First-principles data

Calculations on AcInOS2 in P4/nmm with SCAN+rVV10 yield a calculated direct band gap of 1.793 eV. Calculations on Rb2AgYF6 in Fm-3m with SCAN+rVV10 yield a calculated direct band gap of 3.318 eV.